Calculated properties

At the r2SCAN meta-GGA level, SnCr₄Se₈ (R3̄m) (temp. 300 K) shows a frequency below which phonons contribute 50% of κ_L in 100 nm grains of 47 cm^-1 and a frequency below which phonons contribute 90% of κ_L in 100 nm grains of 95 cm^-1.

According to r2SCAN+U, Co3(C2O4)(SeO3)2 (C2/m) (at 300 K) has an intragranular κ_lat along the a axis (grain size 100 nm) of 3.6 W m-1 K-1, a lattice contribution to the thermal conductivity along b within one grain of size 100 nm of 3.0 W m-1 K-1 and a single-grain lattice thermal conductivity κ_l (c axis, 100 nm grain) of 1.8 W m-1 K-1.

According to r2SCAN meta-GGA, Zr3AlC (Cmcm) has a rate of change of the top mode's frequency with pressure of 4.6 cm-1/GPa, a mode Grüneisen parameter of the highest-frequency phonon of 1.11, a min. Grüneisen γ (modes ≥ 50 cm-1) of 0.6 and a B of 133 GPa.

According to HSE06 with spin–orbit coupling, holes in BaSrCaSeO6 (F-43m) has a thermopower S with 1e+18 carriers/cm³ at 300 K of 747 uV/K, a thermopower S with 1e+19 carriers/cm³ at 300 K of 548 uV/K, a thermopower S with 1e+20 carriers/cm³ at 300 K of 352 uV/K and a thermopower S with 1e+21 carriers/cm³ at 300 K of 168 uV/K.

At the r2SCAN meta-GGA level, La₃O₃S (R3̄) shows a rate of change of the top mode's frequency with pressure of 4.6 cm-1/GPa, a mode Grüneisen parameter of the highest-frequency phonon of 0.92, a min. Grüneisen γ (modes ≥ 50 cm-1) of 0.6 and a B of 89 GPa.

According to r2SCAN meta-GGA, GdY15O24 (C2) (at 600 K) has a cubic force at classical thermal amplitudes (% of harmonic) of 20, a four-phonon scattering as a percentage of all scattering of heat-carrying phonons of 4 and a percent of lattice heat conduction due to interband phonon tunneling of 16.

At the r2SCAN with spin–orbit coupling level, AgBiO3 (R-3) (remark: The undoped crystal's own electrons and holes change the coefficient by 10 μV/K or more up to 10²¹ per cm³ at 300 K, up to 10²¹ at 600 K and up to 10²¹ at 900 K, and the second set's often at heavier doping and lower temperature too. Those values, of which some even have their sign reversed, hang on the overlap, and on giving electrons and holes the same relaxation time. r2SCAN can close a real gap. HSE06 gives these bands no gap) shows an undoped a-axis Seebeck coefficient at 300 K of -35 uV/K, an undoped a-axis Seebeck coefficient at 600 K of -52 uV/K, an undoped a-axis Seebeck coefficient at 900 K of -59 uV/K, an intrinsic c-axis thermopower at 300 K of 12 uV/K, an intrinsic c-axis thermopower at 600 K of -23 uV/K and an intrinsic c-axis thermopower at 900 K of -35 uV/K.

According to r2SCAN+rVV10, MgBaSbF (P4/nmm) (temp. 300 K) has a median free path of the heat carriers of 25 nm, a median v_g of heat-carrying phonons of 2.0 km s⁻¹ and a thermal-conductivity-weighted median phonon lifetime of 12 ps.

According to HSE06 with spin–orbit coupling, electrons in the conduction band of monoclinic InSe has a maximum power factor per unit relaxation time (PF/τ) at 300 K of 20 ×10¹⁰ W/(m K² s), a maximum power factor per unit relaxation time (PF/τ) at 600 K of 63 ×10¹⁰ W/(m K² s) and a maximum power factor per unit relaxation time (PF/τ) at 900 K of 110 ×10¹⁰ W/(m K² s).

At the r2SCAN meta-GGA level, YbTlS₂ (R3̄m) (temp. 300 K) shows a 50% thermal conductivity accumulation frequency of 60 cm^-1 and a 90% thermal conductivity accumulation frequency of 120 cm^-1.

At the r2SCAN with spin–orbit coupling level, p-type carriers in BiAlPd₂Zr₂ (I4̄2d) (remark: The undoped crystal's own electrons and holes change the coefficient by 10 μV/K or more up to 10¹⁹ per cm³ at 600 K and up to 10²⁰ at 900 K, and the second set's often at heavier doping and lower temperature too. Those values, of which some even have their sign reversed, hang on the gap, and on giving electrons and holes the same relaxation time. HSE06 gives these bands a gap of 0.68 eV) shows a thermopower S with 1e+18 carriers/cm³ at 600 K of 106 uV/K, a thermopower S with 1e+19 carriers/cm³ at 600 K of 527 uV/K, a thermopower S with 1e+20 carriers/cm³ at 600 K of 351 uV/K and a thermopower S with 1e+21 carriers/cm³ at 600 K of 165 uV/K.

At the r2SCAN meta-GGA level, matlockite-type GdOCl (temp. 600 K) shows an intragranular κ_lat along the a axis (grain size 100 nm) of 3.2 W m-1 K-1, a lattice contribution to the thermal conductivity along b within one grain of size 100 nm of 3.2 W m-1 K-1 and a single-grain lattice thermal conductivity κ_l (c axis, 100 nm grain) of 0.68 W m-1 K-1.